DFT results

adsorbed SiH2Br2 on the Mo–Si-terminated t-MoSi2(110) surface (t = tetragonal)
functional: rev-vdW-DF2
remark: some starts fell apart, so it may be short-lived
shortest Si_ads–Si_surf distance: 2.72 angstrom